Within r2SCAN+rVV10, NaCaBi in P4/nmm, tetragonal is found to have a shear modulus of 5 GPa and a Young's modulus of 13 GPa.
Within r2SCAN meta-GGA, the (01-14) surface of Ti3MoIr2 in P-3m1 is found to have a surface energy of 3.01 J/m2.